Computed values

We ran r2SCAN on a Ni2Sc3Zn3(11-21) slab [#189] (terminated by Zn over Sc) and found that its E_vac − E_F is 3.69 eV.
We ran r2SCAN on the (001) surface of CaAuGa6 [P4/mmm] (ending in half a plane of Au over 2 Ga) and found that its E_vac − E_F is 4.93 eV.
When a rhombohedral B4C(0001) slab (terminated by half a layer of C over 3 B) is calculated with r2SCAN, the E_vac − E_F is 4.81 eV.
When a beta-Mn-type Ag2Pd3S(100) slab (terminated by PdAg over PdS) is calculated with r2SCAN, the E_vac − E_F is 4.83 eV.
When a Pr3Sb5Ti(10-11) slab [#193] (terminated by half a layer of PrSb over Sb) is calculated with r²SCAN+rVV10, the E_vac − E_F is 4.08 eV.
When the (10-10) surface of Os [P63/mmc] (ending in Os over Os) is calculated with r2SCAN, the E_vac − E_F is 5.08 eV. In the lab, the (10-10) surface of Os (P63/mmc) shows a work function of 5.34 eV (single crystal, (10-10) face).
When a La6P4Sn(001) slab [#63] (terminated by half a layer of LaSn over La) is calculated with r²SCAN+rVV10, the E_vac − E_F is 3.19 eV.
We ran r2SCAN on a GeRhTa(100) slab [#62] (terminated by Ta over Rh) and found that its E_vac − E_F is 3.78 eV.
When a famatinite Cu3S4Sb(001) slab (terminated by half a layer of Cu over 2 S) is calculated with r2SCAN, the E_vac − E_F is 4.92 eV.
We ran r2SCAN on a (110) slab of gray tin (Sn) (terminated by Sn over Sn) and found that its E_vac − E_F is 4.41 eV. As measured, Sn (hexagonal) has a work function of 4.38 eV (photoelectric effect).
We ran r²SCAN+rVV10 on a HgSeSn(0001) slab [#156] (terminated by Hg over Sn) and found that its E_vac − E_F is 3.33 eV.
We ran r2SCAN on a B2CNi2Th(101) slab [#139] (terminated by Ni over B) and found that its E_vac − E_F is 4.72 eV.
When the (001) surface of Pd5InSe [P4/mmm] (ending in half a plane of Se over 2 Pd) is calculated with r2SCAN, the E_vac − E_F is 5.34 eV.
When the (001) surface of NbRhIr2 [P4/mmm] (ending in 2 Ir over NbRh) is calculated with r2SCAN, the E_vac − E_F is 4.96 eV.
When an Al2FeZr6(11-20) slab [#189] (terminated by 2 Zr over FeAl2) is calculated with r2SCAN, the E_vac − E_F is 3.44 eV.
When a RuSn2(110) slab [#140] (terminated by 2 Sn over Sn) is calculated with r2SCAN, the E_vac − E_F is 4.47 eV.
We ran r2SCAN on a Cu2Y(011) slab [#74] (terminated by YCu over Cu) and found that its E_vac − E_F is 3.02 eV.
When a CRu2Si2Y2(100) slab [#12] (terminated by Y over Si) is calculated with r2SCAN, the E_vac − E_F is 2.69 eV.
We ran r²SCAN+rVV10 on a CuAu-type CuInSe2(101) slab (terminated by CuIn over Se) and found that its E_vac − E_F is 4.34 eV. Experimentally, CuInSe2 (chalcopyrite, I-42d) has a work function of 5.2 eV.
When a LaRh2Sn4(101) slab [#62] (terminated by Rh over Sn, half a layer of Sn, half a layer of Sn, Sn, Rh, Rh and Rh) is calculated with r2SCAN, the E_vac − E_F is 4.22 eV.
We ran r²SCAN+rVV10 on the (10-13) surface of La2Fe2I [P63/mmc] (ending in I over LaFe) and found that its E_vac − E_F is 2.92 eV.
We ran r2SCAN on the (110) surface of Cs [Fm-3m] (ending in half a plane of Cs over Cs) and found that its E_vac − E_F is 1.97 eV. When Cs (bcc, Im-3m) is measured, the work function is 2.18 eV (single crystal, (110) face).
We ran r2SCAN on an Al7Mg(100) slab [#225] (terminated by MgAl3 over 4 Al) and found that its E_vac − E_F is 4.10 eV.
When a Co3Ga(110) slab [#225] (terminated by Co3Ga over Co3Ga) is calculated with r2SCAN, the E_vac − E_F is 4.90 eV.
When a CuGe2Ti(001) slab [#129] (terminated by Ti over Ge) is calculated with r2SCAN, the E_vac − E_F is 3.56 eV.
When the (101) surface of TiAu4 [I4/m] (ending in half a plane of Ti over Au) is calculated with r2SCAN, the E_vac − E_F is 3.91 eV.
We ran r2SCAN on a Fe6ScSn6(0001) slab [#191] (terminated by half a layer of Sn over Sn) and found that its E_vac − E_F is 4.74 eV.
When an As3Mn4(100) slab [#12] (terminated by half a layer of Mn over Mn and As) is calculated with r2SCAN, the E_vac − E_F is 3.48 eV.
We ran r²SCAN+rVV10 on an Al4Ba7Sb9(110) slab [#59] (terminated by half a layer of Sb over Ba) and found that its E_vac − E_F is 4.14 eV.
We ran r2SCAN on an AlIrO4(110) slab [#65] (terminated by half a layer of O over O and Ir) and found that its E_vac − E_F is 6.94 eV.
When a BaO3(011) slab [#41] (terminated by half a layer of Ba over half a layer of O and O) is calculated with r2SCAN, the E_vac − E_F is 3.55 eV.
We ran r2SCAN on a Heusler Pd2SnTi(100) slab (terminated by TiSn over 2 Pd) and found that its E_vac − E_F is 3.88 eV.